Calculated properties

* SiO2 on Si(001) under 1.5% biaxial tension, Si atom (bonded to 2 O at 1.62 to 1.66 Å and 2 Si at 2.37 to 2.42 Å; 3.8 Å from the defect's centre; 2.1 Å into the Si from the interface) at a Si vacancy (charge -1; spin moment 1 μB; 2.1 Å into the Si from the interface) in a stack: HSE06 ΔSCF (remark: atoms' shifts narrowly missed their lab check; one small model of the interface; the mean of any spin-split line; atoms move off their sites; the frozen core made Si's shifts 12% too large in test molecules) silicon 2p core-electron binding energy relative to its average inside the Si with the defect absent 1.21 eV